Computed values

| formula | space group | functional | remark | static dielectric constant |
|---|---|---|---|---|
| LaScV2O8 | I-4m2 | DFT (PBEsol) | - | 23.0 |
| cesium hexafluorostannate(IV) | Fm-3m | DFT (r2SCAN) | - | 5.8 |
| aluminium monoxycarbide | I-42d | GAM | - | 12.2 |
| Na2NiSe2 | Cmc21 | DFT (PBEsol) | doubtful | 14.7 |